Q: What does MS1 give for Ag$_2$HfZn$_3$ intermetallic (space group P4/mmm) (on the lattice of Mg2HfZn3)?
A: The calculated band-gap energy is 0.00 eV.

Task: estimate the RS-DDH result for CaGa2P2O7 (space group R32).
Answer: calculated band-gap energy 6.36 eV